{"formula": "Cs₂NaInBr₆", "sg": "Fm-3m", "xc": "r2SCAN+D3(BJ)", "average ε_∞": 3.146, "orientationally averaged refractive index in the long-wavelength limit": 1.774, "birefringence (n_e − n_o)": 0.000}